Crystal  Space group  System  Method  Result  measured
Gd₃In₅(111) surface  Cmcm  -  r2SCAN meta-GGA  γ_surf 0.90 J m-2  -
Ti₂Be₃Ga(101̄0) surface  P6₃/mmc  -  r2SCAN meta-GGA  electron work function 3.80 eV  -
CaAl₂O₄  P2₁/m  silver interstitial (Agᵢ)  r²SCAN, against HSE06's band edges  EC − ED 1.51 eV; deepest defect level measured from the nearest band edge 1.51 eV; acceptor ionization energy ΔEA from the valence band edge 5.83 eV  -
NiPtSi₄  P4/mmm  -  r2SCAN meta-GGA  net spin moment 0.00 μB per atom  -
TiSn₂O₆  Pnn2  -  HSE06 hybrid DFT  net spin moment 0.00 μB per atom  -
CsTiCl₃  Pm3̄m  -  r²SCAN+U  formation energy -2.07 eV atom⁻¹  CsTiCl3 (P63/mmc): formation enthalpy -245.7 kcal/mol
Sr₄AcAsSe₄  I4/m  -  r²SCAN+rVV10  net spin moment 0.00 μB per atom  -
Sc₂RuTe₂  I4̄2d  -  HSE06 hybrid DFT  theoretical E_gap 0.00 eV  -
Mg₃In₃₆CrN₄₀  Pm  spin polarisation off  r2SCAN meta-GGA  atomic volume 15.4 A^3/atom  -
grandidierite MgAl₃SiO₆(BO₃)  -  -  r2SCAN meta-GGA  atomic volume 10.9 A^3/atom  -
Hf₇Ta₂N₉  Fm3̄m  -  r2SCAN meta-GGA  atomic volume 11.3 A^3/atom  -
AuInS2  R-3m  -  r2SCAN meta-GGA  formation energy -0.28 eV atom⁻¹  -